Simulation summary

Compound & Symmetry & Theory & Result \\
\hline
DyCrTeO$_6$ & P$\bar{3}$1c, no. 163 & r2SCAN+U & bulk modulus K 166 GPa \\
BaMnFe3O7 & C2 & HSE06 hybrid DFT & ΔE$_f$ -2.02 eV/atom \\
Ag$_2$Al$_2$Te$_3$S & C2, no. 5 & r2SCAN+rVV10 & ΔE$_f$ -0.50 eV/atom \\
Y$_3$O$_4$ & Fd$\bar{3}$m, no. 227 & r2SCAN meta-GGA & ρ 5.03 g/cc; E$_{compound}$ − E$_{competing}$ phases 211 meV per atom; cohesive energy 6.87 eV/atom; N(E$_F$) 0.52 per eV per atom \\
Cr$_2$WSe$_5$ & P$\bar{3}$, no. 147 & r2SCAN+rVV10 & ΔE$_f$ -0.71 eV/atom \\
InGaV$_2$O$_6$ & C2/m, no. 12 & r2SCAN+U & E$_{compound}$ − E$_{competing}$ phases 6 meV per atom \\
(20$\bar{2}$1) Ti$_3$CrCo$_6$Si$_2$ surface & P3m1, no. 156 & r2SCAN meta-GGA & E$_{surf}$ 2.55 J m⁻² \\
(C4H4N2)(As4O6)2 & C2/m & HSE06+D3 & calculated lowest direct bandgap 4.31 eV; ρ 3.16 g/cc; E$_{compound}$ − E$_{competing}$ phases 153 meV per atom \\
NbOBr$_2$F & Imm2, no. 44 & rev-vdW-DF2 & ρ 3.91 g/cc; E$_{compound}$ − E$_{competing}$ phases 68 meV per atom \\
TiGe3 & P-1 & r2SCAN meta-GGA & calculated bandgap 0.00 eV \\
MgMnGeTe$_3$ & Pmn2$_1$, no. 31 & r2SCAN+rVV10 & ΔE$_f$ -0.50 eV/atom \\
Tl2InTaS5 & P21 & r2SCAN meta-GGA & calculated bandgap 0.00 eV \\